Computed values

GaInSe2Te monolayer (α-In2Se3 type, Se-Ga-Te-In-Se bottom to top), polar form = fourfold metal below, reversed form = fourfold metal above, evaluated at the polar form's lattice by PBEsol (remark: not checked against measurements; the gap closes away from the polar form, so it's sensitive to the k-mesh) => energy relative to the polar form 208.80 meV per 5-atom cell
α-In2Se3-type monolayer Al2Se2Te (Se-Al-Te-Al-Se, bottom to top), in a form with sixfold metals and the middle anion off-centre, on its own relaxed lattice by LDA (remark: not checked against measurements; the gap closes away from the polar form, so it's sensitive to the k-mesh) => energy relative to the polar form -123.21 meV per 5-atom cell
AlGaS2Se monolayer (α-In2Se3 type, S-Al-Se-Ga-S bottom to top), reversed form (fourfold metal on top), relaxed cell, vs. polar form with fourfold metal at bottom by r²SCAN (remark: not checked against measurements) => energy relative to the polar form -349.57 meV per 5-atom cell
Al2O3 analogue of monolayer α-In2Se3, lowest form kept from a search in a 3×1 cell, on the polar form's lattice, space group Cm by r²SCAN+rVV10 (remark: not checked against measurements; only roughly relaxed, and may have returned to the polar or another known form) => energy relative to the polar form -203.00 meV per 5-atom cell, magnitude of the electrostatic potential step across it 1.21 V, thickness between its outer atomic planes 5.32 Å
α-In2Se3-type AlGaTe3 monolayer ordered Te-Al-Te-Ga-Te upward, AbCaB form (two octahedral metals, centred middle anion), relaxed in-plane lattice, vs. polar form with the bottom metal fourfold by PBEsol (remark: not checked against measurements; rough, as the gap is nearly or fully closed; the gap closes away from the polar form, so it's sensitive to the k-mesh; the polar form is unstable) => energy relative to the polar form -79.65 meV per 5-atom cell
Ga2O3 analogue of monolayer α-In2Se3, in a form with sixfold metals and the middle anion off-centre, on its own relaxed lattice by r²SCAN (remark: not checked against measurements) => energy relative to the polar form 76.57 meV per 5-atom cell
α-In2Se3-type GaInTe3 monolayer ordered Te-Ga-Te-In-Te upward, relative to the polar form with its fourfold metal at the bottom, AbCaB form (both metals sixfold, middle anion centred), on the polar lattice by HSE06 on r²SCAN+rVV10 geometries (remark: not checked against measurements) => energy relative to the polar form 614.74 meV per 5-atom cell
GaInSSe2 monolayer (α-In2Se3 type, Se-Ga-S-In-Se bottom to top), AbCaB form (two octahedral metals, centred middle anion), relaxed in-plane lattice, vs. polar form with the bottom metal fourfold by r²SCAN (remark: not checked against measurements) => energy relative to the polar form 700.34 meV per 5-atom cell